First-principles data

1. gas-phase dissociative electron attachment e⁻ + GeCl2(NCMe) → GeCl(NCMe) + Cl⁻, NCMe: acetonitrile: B2GP-PLYP-D3(BJ)//ωB97X-D3(BJ) (remark: not checked against measurements) thermodynamic threshold (T = 0 K) 0.50 eV
2. bare TiN(100) slab, reaction Ru(tmm)(CO)3 → Ru(tmm)(CO)2* + CO* (Ru(tmm)(CO)3 = tricarbonyl(trimethylenemethane)ruthenium) at a full inhibitor layer of ethanethiol (bound by EtSH → C2H5S* + ½ H2; 5.0 per nm²), 1.78 nm² cell: r2SCAN+rVV10 (remark: not checked against measurements; a higher saddle may lie on the way; from a constrained structure, not a true saddle; its electronic state is in doubt) activation energy E_a referenced to the adsorbed state 1.86 eV
3. amorphous phase of In-Ga-Zn-O with 1:1:4 cation stoichiometry, Zn atom (bonded to 4 O at 1.90 to 2.07 Å), defect-free, quenched sample 4: LAK on r2SCAN geometries (remark: such values missed their lab check; a learned potential made the glass) ⁶⁷Zn C_Q -24.8 MHz
4. nickel disilicide (Fm-3m, No. 225), Re atom occupying a Ni lattice site (Re_Ni): RPBE (remark: not checked against measurements) elastic dipole P, with P_ij = P δ_ij (positive for expansion of the host) 3.8 eV
5. gaseous Sb(NEt2)3: PBE0-D3(BJ) r_min(Sb–N), centre to ligand 2.017 angstrom, largest Sb-N separation between central Sb and a ligand N 2.041 angstrom, IAO partial charge of the central Sb atom 1.09 e, QTAIM charge on the central Sb 1.61 e
6. the aqueous reaction CH3C(O)OOH + H15FOSi10 (SMILES O[Si]1(F)[SiH]2[SiH2][SiH]3[SiH2][SiH]([SiH2]2)[SiH2][SiH]1[SiH2]3) → CH3COOH + H15FO2Si10 (SMILES O[Si]1(F)O[SiH]2[SiH2][SiH]3[SiH2][SiH]([SiH2]2)[SiH2][SiH]1[SiH2]3), undissociated molecules at 1 mol/L in pure water, no explicit solvent: ωB97M-V/C-PCM//B3LYP-D4 (remark: checked against only a few measurements) G(products) − G(reactants) at 25 °C -520.4 kJ/mol
7. adsorbed CH3C(CH)CHC(CH3)CH2O on Ru(0001): optB88-vdW//rev-vdW-DF2 (remark: the same calculation in rev-vdW-DF2 missed its lab check) energy of formation from CH4(g), H2O(g) and H2(g) 4.62 eV
8. BHBr* dissociation to BH* + Br* at the (321) surface of molybdenum: r2SCAN+rVV10//rev-vdW-DF2 (remark: not checked against measurements) reaction energy at infinite separation of the adsorbed species -1.88 eV
9. wurtzite AlN containing 8.33 at.% lutetium relative to total cations, (0001) film at 0% biaxial strain, one quasi-random Al44Lu4N48 cell, uniform polarization reversal through the layered hexagonal structure: HSE06 on r2SCAN+rVV10 geometries (remark: not checked against measurements) switching barrier E_b 403.1 meV per formula unit
10. the reaction CH2CHC* → CH2* + CHC* on Co/Si-terminated CoSi(100) precovered with 9.4 SiCl per nm², 1.17 nm² cell: optB88-vdW//rev-vdW-DF2 (remark: not checked against measurements; the layer rearranges into a higher form than its reference, and a lower one may exist) reaction energy at infinite separation of the adsorbed species -0.19 eV
11. hydroxylated α-Al2O3(0001) slab bearing 15.3 bridging OH per square nanometer of surface, band of the Si-O stretch of O bonded to two Al and Si (mixed with the skeletal bend at Si bonded to three C and O; one mode per cell) at the reacting site after the step O-H* + SiMe3Cl → O-SiMe3* + HCl, 1.4 nm² cell: r2SCAN+rVV10 (remark: not checked against measurements; the product may have lower forms) IR intensity per cell with the field normal to the surface 180 km/mol
12. single Sn atom on suspended graphene with a one-ring pore (six C atoms removed) and N substituted at its 6 rim sites: r2SCAN+rVV10 (remark: this method missed its lab check) adsorption energy at the most stable site, relative to the isolated atom (positive = bound) 4.62 eV, energy relative to bulk Sn at its deepest site -1.23 eV, ΔE at the most stable site, relative to an adatom on the defect-free sheet -4.16 eV
13. B1 magnesium oxide, C atom occupying an O lattice site (C_O), charge -2, no free-carrier scattering, 1e20 defects/cm³: r2SCAN + T-matrix and Boltzmann transport (remark: this method missed its lab check on dopants that give free carriers; the defect's scattering is probably a little low) phonon thermal conductivity degradation (T = 300 K) 15 %, excess thermal resistivity at 300 K 3.2 m K/kW
14. glassy InGaZnO4, In atom (with a share of the trapped electrons; neighbours O at 2.08, 2.18, 2.21 and 2.27 Å; nearest metal Zn at 3.02 Å; 1.75 Å from the defect) at an O vacancy (charge 0; the missing O was bonded to 3 In; nearest metals In at 1.7 Å, In at 1.8 Å, In at 2.1 Å, Zn at 3.1 Å and In at 3.2 Å): r²SCAN (remark: a learned potential made the glass) increase in s-electron count within the atomic sphere relative to the same atom without the defect 0.10
15. dehydrated amorphous SiO2 with strained, exposed Si sites and 1.4 free OH/nm², C atom (in C7H6O; bonded to H, O and C, and to O of the surface) of reacted benzaldehyde (inserted into a surface Si-O bond), coverage 0.69 per nm²: HSE06 ΔSCF on r2SCAN+rVV10 geometries (remark: not checked against measurements; one small patch, and a learned potential made the glass; the surface is metastable, as it has a lower form; other products may be lower) core-level C 1s binding-energy shift (relative to C bonded to H, O and C in gaseous benzaldehyde) 0.69 eV
16. Si0.5Ge0.5(100)-(2×1), with one H on each dimer atom, etch step (*Ge)(*GeH)(*Si)Si(OH) + H2O(g) → (*Ge)(*GeH)Si(OH)2 + *SiH (H2O breaking the Si-Si back bond), at the Si that starts bonded to O at 1.66, Si at 2.36, Ge at 2.40 and Ge at 2.47 Å, whose 2.36 Å bond breaks, 1.22 nm² cell: r2SCAN+rVV10 (remark: not checked against measurements; one random arrangement of the alloy) reactant adsorption energy (negative if bound) -0.53 eV, ΔE (separated reactants → product) -0.52 eV, product energy relative to the separated reactants at the best site found -0.58 eV